formula & symmetry & case & functional & volume [Å³ per atom] \\
\hline
Ca$_{4}$ZnAg & No. 97 & - & r2SCAN+rVV10 & 30.6 \\
ordered Rb$_{0.8}$Na$_{0.2}$H & No. 166 & - & BLYP & 25.8 \\
SrCaIr4Ge4 & Cmmm & +0.5% biaxial strain in the (001) plane & BEEF-vdW & 19.2 \\
BaZnSi$_{3}$ & No. 119 & - & HSE06 & 20.5 \\